Calculated properties

Compound & Space group & Functional & Shortest distance between atoms in adjacent layers [Å] \\
\hline
GdBiI6 & C2 & r2SCAN+rVV10 & 4.24 \\